Q: What does r2SCAN give for SrMg2Ag (Cmcm)?
A: The distance between the nearest magnesium and silver atoms is 2.89 Å and the distance between the nearest strontium and silver atoms is 3.21 Å.

Task: estimate the r2SCAN result for Sr3LaPt8 (R3m).
Answer: Pt–Pt nearest-neighbor distance 2.75 Å, distance between the nearest strontium and platinum atoms 3.21 Å and distance between the nearest lanthanum and platinum atoms 3.22 Å

Task: estimate the r2SCAN result for YNbFe4 (F-43m).
Answer: Fe–Fe nearest-neighbor distance 2.52 Å, distance between the nearest niobium and iron atoms 2.96 Å and distance between the nearest yttrium and iron atoms 2.96 Å

Q: What does r2SCAN give for VPd8Al2 (C2/m)?
A: The distance between the nearest palladium and aluminum atoms is 2.50 Å and the distance between the nearest vanadium and palladium atoms is 2.58 Å.

Task: estimate the r2SCAN result for FrRb3Au4 (R-3m).
Answer: distance between the nearest rubidium and gold atoms 3.51 Å and distance between the nearest francium and gold atoms 3.64 Å

Task: estimate the r²SCAN+rVV10 result for BaPd3Bi (Imma).
Answer: distance between the nearest palladium and bismuth atoms 2.68 Å, Pd–Pd nearest-neighbor distance 2.76 Å and distance between the nearest barium and palladium atoms 3.34 Å

Q: What does r2SCAN give for BaZnIrO5 (C2/c)?
A: The distance between the nearest iridium and oxygen atoms is 1.91 Å, the distance between the nearest zinc and oxygen atoms is 1.92 Å and the distance between the nearest barium and oxygen atoms is 2.61 Å.

Q: What does r2SCAN give for Sr6MgZn2 (Immm)?
A: The Zn–Zn nearest-neighbor distance is 2.59 Å, the distance between the nearest strontium and zinc atoms is 3.27 Å and the distance between the nearest strontium and magnesium atoms is 3.62 Å.

Q: What does r2SCAN give for TiFeAl (Cmcm)?
A: The distance between the nearest titanium and iron atoms is 2.49 Å and the distance between the nearest iron and aluminum atoms is 2.52 Å.

Task: estimate the r²SCAN+rVV10 result for BaMgSnAs2 (Cmc2_1).
Answer: distance between the nearest magnesium and arsenic atoms 2.63 Å, distance between the nearest tin and arsenic atoms 2.74 Å and distance between the nearest barium and arsenic atoms 3.27 Å

Q: What does r²SCAN+rVV10 give for CsCmTe2 (P63/mmc)?
A: The dNN(Cm–Te) is 3.15 Å and the distance between the nearest cesium and tellurium atoms is 3.78 Å.

Q: What does r2SCAN give for Ca2Rh4ZnSn3 (P-4m2)?
A: The distance between the nearest rhodium and tin atoms is 2.58 Å, the distance between the nearest rhodium and zinc atoms is 2.58 Å and the distance between the nearest calcium and tin atoms is 3.35 Å.

Task: estimate the r2SCAN result for ZrFeRhGa (F-43m).
Answer: distance between the nearest iron and gallium atoms 2.70 Å, distance between the nearest zirconium and iron atoms 2.70 Å and distance between the nearest zirconium and rhodium atoms 2.70 Å

Q: What does r2SCAN give for MgRh3Ge7 (R-3c)?
A: The distance between the nearest rhodium and germanium atoms is 2.51 Å and the distance between the nearest magnesium and rhodium atoms is 3.15 Å.

Q: What does r²SCAN+rVV10 give for BiCu3O2(SeO3)2Cl (Pmmn)?
A: The distance between the nearest selenium and oxygen atoms is 1.69 Å, the distance between the nearest copper and oxygen atoms is 1.92 Å, the distance between the nearest bismuth and oxygen atoms is 2.27 Å and the distance between the nearest copper and chlorine atoms is 3.06 Å.

Task: estimate the r2SCAN result for Hf2Zr6Co3Au (C222).
Answer: distance between the nearest zirconium and cobalt atoms 2.65 Å, distance between the nearest hafnium and cobalt atoms 2.73 Å, distance between the nearest cobalt and gold atoms 2.74 Å and distance between the nearest zirconium and gold atoms 2.77 Å